According to r2SCAN+rVV10, the reaction tBuCOOH → O2CtBu* + H* (by O-H scission, opening one of the surface's Si-N bonds; tBuCOOH = pivalic acid) on non-crystalline Si3N4 with 4.3 surface NH2 and 4.3 surface NH per square nanometer (1.16 nm² cell) (remark: this method missed its lab check on barriers; its edge-sharing tetrahedra may be unusually reactive; one patch of a glass that a learned potential made; the slab has a lower form) has an activation barrier (from the adsorbed state) of 0.43 eV and a transition-state energy (relative to the separated reactants) of -0.65 eV.
According to ωB97X-D3(BJ), gaseous B(SiH3)Cl2⁺ (doublet, cation of: dichloro(silyl)borane) has a B-Si distance of 2.336 Å, a B-Cl distance (center to ligand) of 1.671 Å, a Cl-B-Cl angle of 141 degrees and a Cl-B-Si angle of 110 degrees.
According to ωB97M-V/SMD//B3LYP-D4, the first transition state in the aqueous cleavage of the Si-H bond of Si(OSiH3)2(SiH3)-H (a cluster model of silicon's native oxide) by HF2⁻ (3 further explicit waters, etchant at 1 mol/L, associative path; at this point: Si-O forms and H transfer) has a Si-H Wiberg bond order (bond to the leaving group) of 0.87, an intrinsic atomic orbital charge on the central Si of 1.21 e, an intrinsic atomic orbital charge on the leaving H of -0.19 e and a Si-O Wiberg bond order (forming bond) of 0.31.
According to r2SCAN ΔSCF on r2SCAN+rVV10 geometries, a Si atom (bonded to 3 H and N; one of 3 alike) of intact adsorbed trisilylamine on dried amorphous SiO2, with strained, exposed Si and 1.4 free OH per nm² (coverage 0.69 per nm²) (remark: not checked against measurements; one small patch, and a learned potential made the glass; the surface is metastable, as it has a lower form; at best metastable, as a reacted form is lower) has a core-level Si 2p3/2 binding-energy shift (relative to Si bonded to 3 H and N in gaseous SiH3(NSi2H6)) of 0.63 eV, an initial-state part of the Si 2p3/2 shift (relative to Si bonded to 3 H and N in gaseous SiH3(NSi2H6)) of 1.47 eV and a final-state (screening) part of the Si 2p3/2 shift (relative to Si bonded to 3 H and N in gaseous SiH3(NSi2H6)) of -0.84 eV.
At the ωB97M-V without VV10//ωB97X-D3(BJ) level, gaseous MoOBr3 (name: tribromooxomolybdenum) (remark: not checked against measurements) shows a mean static electronic polarizability of 16.6 Å³.
At the r2SCAN ΔSCF on HSE06 geometries level, a Hf atom (bonded to 5 O at 1.95 to 2.15 Å and 1 F at 2.17 Å; bonded to the added F; 1.5 Å into the amorphous HfO2 from the interface) at an O vacancy with added F (charge +1; 0.6 Å into the amorphous In3GaZn2O8 from the interface) in a stack of all-amorphous HfO2-on-In3GaZn2O8 stack (remark: atoms' shifts narrowly missed their lab check; one small model of the interface; includes a wider rearrangement of the stack; the frozen core made Hf's shifts 21% too large in test molecules) shows a core-level Hf 4f binding-energy shift (relative to the mean line inside the amorphous HfO2 without the defect) of 0.11 eV.
At the r2SCAN+rVV10 level, Ruddlesden-Popper-type Ca2TiO4 ((001) film at -2% biaxial strain, space group Pbca, the ideal Ruddlesden-Popper cell's axes a ≤ b) (remark: not checked against measurements) shows a lattice constant a of 3.726 Å, a lattice constant b of 3.726 Å, a lattice constant c of 12.189 Å, a volume per formula unit of 84.61 Å³ and a mean bond angle at the anions that join octahedra of 154.6 degrees.
At the rev-vdW-DF2 level, the elementary step CCHCHCHC(C)CHC* → CCHC(C)CHCHCC* + H* on CO-covered Ru(0001) with 3.9 preadsorbed CO per nm² (1.02 nm² cell) (remark: not checked against measurements) shows a reaction energy (each species adsorbed separately) of 0.60 eV.
At the rev-vdW-DF2 on r2SCAN+rVV10 geometries level, the reaction Ta-O + H2O → Ta-OH + H-O of one molecule with one Ta-O bond in amorphous Ta2O5 (at one 2.06 Å bond picked for a low transition state, with the attacked Ta bonded to 5 O, and the leaving O to 2 Ta at an angle of 139° to the bond) (remark: barely checked against measurements; a learned potential made the glass; other bonds change too; probably about 0.2 eV too low, to judge by coupled cluster on molecules; the search is unsure in glasses with a metal; includes the molecule's move from another atom, where it may react more easily; the attacked bond doesn't fully break) shows an activation barrier (from the molecule's lowest state beside the bond) of 0.32 eV.
According to optB88-vdW//r2SCAN+rVV10, the reaction [C2H5S]* + HfCp(NMe2)3 → NMe2* + [C2H5S]Hf(C5H5)(NMe2)2 (HfCp(NMe2)3 = (cyclopentadienyl)tris(dimethylamido)hafnium) at a full inhibitor layer of ethanethiol (bound by EtSH → C2H5S* + ½ H2; 6.1 per nm²) on Cu(111) (clean surface) (1.48 nm² cell) (remark: not checked against measurements; a surface atom is drawn up, over an unknown barrier; the separated products may be too high) has a reaction energy (from the separated reactants to the separated products) of 1.73 eV.
According to HSE06 hybrid DFT, O on F's site next to interstitial H in CaF2 [Fm-3m] (in its lowest form at each charge) (remark: the pair may not be bound; not checked against measurements) has a transition level above valence band (+2/+1) of 1.27 eV.
According to binary-encounter-Bethe (BEB) theory on Hartree-Fock orbitals with an ωB97M-V threshold, gaseous AlH2Ph (name: dihydrido(phenyl)aluminium) (remark: not checked against measurements) has an electron-impact ionization rate coefficient (Maxwellian electrons, kT = 2 eV) of 5.7e-16 m³/s, an electron-impact ionization rate coefficient (Maxwellian electrons, kT = 3 eV) of 4.2e-15 m³/s, an electron-impact ionization rate coefficient (Maxwellian electrons, kT = 5 eV) of 2.5e-14 m³/s and an electron-impact ionization rate coefficient (Maxwellian electrons, kT = 10 eV) of 1.2e-13 m³/s.
According to ωB97M-V//ωB97X-D3(BJ), the gas-phase dissociation SnH2(PMe3) → SnH2 + PMe3 (remark: not checked against measurements) has a bond dissociation energy at 0 K of 1.12 eV.
At the r2SCAN meta-GGA level, the (503)[010] symmetric tilt grain boundary in β-Sn (remark: r2SCAN puts another bulk phase lower; may depend on the cell's size; the boundary is a wide layer) shows a shortest Sn-Sn distance of 2.92 Å.
At the ωB97M(2)//PBE0-D3(BJ) level, the gas-phase reaction NiHCl → Ni + HCl (remark: not checked against measurements; a ground state's spin is unsure; the program warned about an electronic state) shows a reaction enthalpy at 298 K of 182.1 kJ/mol.
According to DFT (PBEsol), the Cl interstitial (Cl(i)) in RuAl [Pm-3m, #221] (remark: not checked against measurements; may not be converged with the cell's size) has a formation energy relative to that of Cl's most stable site (extreme Ru-rich limit, where a native defect costs no energy) of 2.12 eV, a formation energy relative to that of Cl's most stable site (extreme Al-rich limit, where a native defect costs no energy) of 2.43 eV and a formation energy relative to that of Cl's most stable site (chemical potentials midway between their two extremes) of 1.86 eV.
At the rev-vdW-DF2 level, the surface step HCOOH* + Cl* → HCOO* + HCl* on the (110) face of molybdenum (remark: this method missed its lab check) shows an activation barrier from the separately adsorbed reactants of 1.40 eV.
At the r2SCAN-D4/SMD//B3LYP-D4 level, the aqueous cleavage of the Ga-O bond of [Ga(OH)3-OSi(OH)3]⁻ (a cluster model of a silicate of Ga) by H2O2 (keeping its O-O bond) (3 further explicit waters, etchant at 1 mol/L, a path on which the metal first binds the new group) (remark: this method missed its lab check; includes the metal's uptake of water; the metal may hold too few waters; forms with a further bridge, which can be much lower, were left out) shows a Gibbs energy of the product complex relative to the separated reactants (25 °C) of 4.2 kJ/mol.
According to HSE06 hybrid DFT, a substitutional Sb impurity at the Mo site (SbMo) in 2H-MoSe2 [P63/mmc, #194] has a distance from the Sb atom to its nearest neighbour, Se (charge 0) of 2.61 Å, a displacement of the Sb atom from the lattice site (charge 0) of 0.18 Å, a distance from the Sb atom to its nearest neighbour, Se (charge -1) of 2.61 Å, a displacement of the Sb atom from the lattice site (charge -1) of 0.23 Å, a distance from the Sb atom to its nearest neighbour, Se (charge -2) of 2.66 Å and a displacement of the Sb atom from the lattice site (charge -2) of 0.05 Å.
According to r2SCAN+rVV10, AlN:B (8.33 cat%), layered hexagonal structure with the layers fixed flat (clamped to the wurtzite phase's (0001) plane at +2% biaxial strain, one quasi-random Al44B4N48 cell) (remark: not checked against measurements) has an energy relative to the wurtzite film of 286.0 meV per formula unit.
At the r2SCAN + SOC + Boltzmann transport with a constant relaxation time level, TaNi2Te3 [P21/m, #11] (r2SCAN structure, axes b < a < c) (remark: the same calculation in r2SCAN missed its lab check on Hall coefficients for a constant mean free path; without dispersion, so weakly bound layers or chains may lie too far apart; the mean Hall coefficient's sign depends on the scattering that is assumed; so anisotropic that a polycrystal's value can lie far from the mean; numerically unsure, as it hardly conducts in one direction) shows an ordinary weak-field Hall coefficient at 295 K (negative if electron-like) (averaged over directions) of -5.10 ×10⁻¹⁰ m³/C.
At the r2SCAN meta-GGA level, a Zn atom (bonded to 4 O; 2.80 Å from the defect) at an O vacancy holding two H (charge 0; as two H on metals; the missing O was bonded to 4 In; nearest metals In at 2.1 Å, In at 2.3 Å, In at 2.3 Å, In at 2.5 Å and Zn at 3.5 Å) in low-density amorphous InGaZnO4 (5.53 g/cm³) (remark: not checked against measurements; a learned potential made the glass; the structure isn't a minimum in HSE06; with the core hole its sign may differ) shows an initial-state Zn 1s binding-energy shift (relative to its element's mean in the defect-free film) of 0.14 eV and an initial-state Zn 1s binding-energy shift (relative to the same atom without the defect) of 0.12 eV.
At the scalar-relativistic r2SCAN level, a pair of neutral Zn and Rh atoms in vacuum (lowest electronic state found, spin-unrestricted) shows an expectation value of S² (0.7 Å apart) of 0.76, an expectation value of S² (0.8 Å apart) of 0.76, an expectation value of S² (0.9 Å apart) of 0.76, an expectation value of S² (1 Å apart) of 0.77, an expectation value of S² (1.1 Å apart) of 0.76 and an expectation value of S² (1.2 Å apart) of 0.76.
According to ωB97X-D3(BJ), gaseous Ru(NH2) (name: amidoruthenium) has a Hirshfeld charge on the Ru atom of 0.21 e, a Hirshfeld charge on the amido ligand of -0.22 e, a Hirshfeld spin population on the Ru atom of 2.80 and a Hirshfeld spin population on the amido ligand of 0.20.